With r²SCAN+rVV10, we obtain for the etch step Cl(g) → Cl (on the site's own Si), with the surface's Ge-Si parted (the first reaction of Cl• near the Si-Si back bond of (*Ge)(*Si)SiCl2; once the site has reacted with 1 Cl2) on Si0.5Ge0.5(100)-(2×1), with one Cl on each dimer atom (1.22 nm² cell) (remark: this method missed its lab check on barriers; another bond may react more easily; includes the strain of a crowded layer; one random arrangement of the alloy; semilocal DFT tends to lower or remove radicals' barriers; the etchant has already bound at the start; the saddle may be that of another motion; without the halogen atom's spin-orbit coupling) a transition-state energy relative to the separated reactants of -1.00 eV.

With r²SCAN+rVV10, we obtain for the reaction Si-O + CH3OH → Si-OCH3 + H-O of one molecule with one Si-O bond in organosilicate glass (SiCOH) with one methyl group to each Si (modelled as Si22C22O33H66) (lowest found in a search over such bonds) (remark: barely checked against measurements; the glass is a bond-switching model; probably about 0.2 eV too low, to judge by coupled cluster on molecules) a saddle-point energy (isolated molecule + pristine glass taken as zero) of 0.95 eV.

Calculations on the reaction P=O + H2 → P(H)-OH of one molecule with one P=O bond in PSG with a 1:8 P:Si atomic ratio (modeled as Si32P4O74) (lowest among the bonds of this kind examined) with r²SCAN+rVV10 (remark: barely checked against measurements; the glass is a bond-switching model; probably about 0.2 eV too low, to judge by coupled cluster on molecules) yield a saddle-point energy (isolated molecule + pristine glass taken as zero) of 1.62 eV.

Calculations on the reaction Si-O + NH3 → Si-NH2 + H-O of one molecule with one Si-O bond in Y2Si2O7 in non-crystalline form (one site chosen for a low-lying TS, bond length 1.61 Å, attacked Si neighbors: 4 O, leaving O neighbors: 1 Si + 2 Y, angles to the bond: 88°, 141°) with r²SCAN on r²SCAN+rVV10 geometries (remark: barely checked against measurements; a learned potential made the glass; other bonds change too; probably about 0.2 eV too low, to judge by coupled cluster on molecules; the search is unsure in glasses with a metal; the highest of 2 saddles; the attacked bond doesn't fully break) yield a saddle-point energy (isolated molecule + pristine glass taken as zero) of 0.69 eV.

With ωB97M-V//r²SCAN+rVV10, we obtain for the ligand transfer F* + HCOOH → HCOO* + HF, which hands HCOO to a top Al atom (originally bonded to 4 F and 2 O) on amorphous AlOF (a-AlOF) (1.39 nm² slab cell) (remark: r2SCAN+rVV10 missed its lab check on barriers; a higher saddle may lie on the way; one site of one small amorphous model; the barrier may be largely the molecule's release from another site; the starting site has a lower form) a transition-state energy relative to the separated reactants of 0.33 eV and an activation energy of the reverse reaction, measured from an intermediate of 0.65 eV.

With rev-vdW-DF2 on r²SCAN+rVV10 geometries, we obtain for the reaction Si-CH3 + H2S → Si-SH + CH4 of one molecule with one Si-CH3 bond in porous organosilicate glass (SiCOH) with two methyl groups to three Si (modelled as Si27C18O45H54) (at one 1.84 Å bond picked for a low transition state, with the attacked Si bonded to 3 O and 1 C, and the leaving C to 3 H and 1 Si at angles of 111°, 111° and 111° to the bond) (remark: barely checked against measurements; the glass is a bond-switching model; probably about 0.2 eV too low, to judge by coupled cluster on molecules) a saddle-point energy (isolated molecule + pristine glass taken as zero) of 2.05 eV and an E_act with respect to the molecule's most favorable state next to the bond of 2.44 eV.

Calculations on the reaction Si-C + H2S → Si-SH + H-C of one molecule with one Si-C bond in amorphous SiOCN containing 11 atomic percent hydrogen (modeled as Si40O40N18C10H14) (one Si–C site (2.03 Å) chosen for a low transition state, Si attacked and bonded to 1 O, 1 N and 2 C, C leaving and bonded to 4 Si at 99°, 115° and 116° to the bond) with r²SCAN+rVV10 (remark: barely checked against measurements; the glass is a bond-switching model; probably about 0.2 eV too low, to judge by coupled cluster on molecules; the highest of 2 saddles) yield a saddle-point energy (isolated molecule + pristine glass taken as zero) of 1.39 eV and an E_act with respect to the molecule's most favorable state next to the bond of 1.95 eV.

With r²SCAN on r²SCAN+rVV10 geometries, we obtain for the reaction P=O + H2 → P(H)-OH of one molecule with one P=O bond in borophosphosilicate glass (Si28B6P4O75, B:P:Si = 3:2:14) (at one representative 1.45 Å bond, attacked P with P–O bond lengths of 1.45, 1.57, 1.57 and 1.58 Å, double-bonded O bound to 1 P) (remark: barely checked against measurements; the glass is a bond-switching model; probably about 0.2 eV too low, to judge by coupled cluster on molecules) a saddle-point energy (isolated molecule + pristine glass taken as zero) of 2.26 eV and an E_act with respect to the molecule's most favorable state next to the bond of 2.28 eV.